Formula	Symmetry	Functional	Result	experimental value
Mg2Hg	Pnma	r²SCAN	theoretical Eg 0.00 eV	Mg2Hg (phase not stated): band gap 0 eV (a metal, no gap)
Ga2NaPSe2	I-4m2	r²SCAN+rVV10	net magnetic moment μ 0.00 Bohr magnetons per atom	-
β-HgS	F-43m	r²SCAN+rVV10	net magnetic moment μ 0.00 Bohr magnetons per atom	-
PdFe5	Cmmm	r²SCAN	site magnetic moment (max.) 3.00 μB; spontaneous magnetization 2.27 T; modulus of the electron spin polarization P(EF) 38 %; energy of the lowest non-ferromagnetic order relative to the ferromagnetic state 178 meV per magnetic atom	-